Simulation summary

We ran revPBE+D3(BJ) on Li2N2O3S3 (C2) (remark: doubtful: the cell and its end members may not have kept one structure) and found that its excess enthalpy over a mechanical mixture of R-3c LiNO3 and R-3c LiNS3 is 83.75 meV/atom.
When Li2N2O5S (C2) is calculated with LDA (remark: doubtful: the cell and its end members may not have kept one structure), the excess enthalpy over a mechanical mixture of R-3c LiNO3 and R-3c LiNS3 is 78.38 meV/atom.